DFT results

SCAN predicts that H₂MoO₆Sn in R3̄ has a calculated smallest direct gap of 2.176 eV.